Calculated properties

chalcopyrite ZnSnAs2 (I-42d) was studied in r2SCAN+rVV10, where its phonon thermal conductivity κ<sub>ph</sub> in the direction where it is highest, from the Boltzmann equation with r2SCAN at 300 K equals 18.68 W/(m K).
Within r²SCAN, DyCu2BS4 (P3_121, trigonal) (temperature: 300) is found to have a phonon thermal conductivity κ<sub>ph</sub> in the direction where it is highest, from the Boltzmann equation with r2SCAN at 300 K of 0.74 W/(m K), a directionally averaged lattice thermal conductivity κ<sub>l</sub> at 300 K for a monoisotopic composition (Peierls–Boltzmann equation, r2SCAN) of 0.73 W/(m K), a Γ<sub>4ph</sub>/Γ<sub>total</sub> of heat-carrying phonons at 300 K (r2SCAN, BTE) of 18.8 %, a κ-weighted median phonon MFP (r2SCAN, BTE, 300 K) of 14.4 nm, a κ<sub>L</sub> along a at 300 K (BTE, r2SCAN) of 0.71 W/(m K) and a κ<sub>L</sub> along b at 300 K (r2SCAN, phonon BTE) of 0.71 W/(m K).